Calculated properties

L12 Ni3Al (ε_biax = +3.6% in the (110) plane) was studied in LDA, where its DOS within ~0.2 eV of EF equals 1.107 states/eV per atom, its average Fermi velocity equals 2.146 10⁵ m/s, its energy relative to the unstrained structure equals 34.92 meV per atom and its ⟨σ∥⟩ (tension positive) equals 13.98 GPa.